Computed values

Calculations on MnZnGe (space group P4/nmm, No. 129) (lattice parameters set to MgMnGe values) with WC yield a total magnetic moment per atom of 0.74 μB per atom. With vdW-DF2, we obtain for Pt15Mn (space group Pm-3m, No. 221) a total magnetic moment per atom of 0.22 μB per atom. Calculations on RhCo2W (space group I4/mmm, No. 139) (under 5 GPa) with WC yield a total magnetic moment per atom of 0.00 μB per atom. With DFT-r2SCAN, we obtain for Co5Zr (space group Cmmm, No. 65) a total magnetic moment per atom of 1.16 μB per atom. Calculations on Tb3TlRb2S6 (space group C2/m, No. 12) (under 0.5 GPa) with TASK yield a total magnetic moment per atom of 1.50 μB per atom. Calculations on perovskite CrYO3 (uniaxial [100] strain of +0.8%) with vdW-DF (remark: not the ground state) yield a total magnetic moment per atom of 0.60 μB per atom. With rSCAN, we obtain for FeCuLuBaO5 (space group P4mm, No. 99) (remark: not the ground state) a total magnetic moment per atom of 0.54 μB per atom. Calculations on infinite-layer NiLaO2 (under 10 GPa) with PBEsol+U yield a total magnetic moment per atom of 0.23 μB per atom.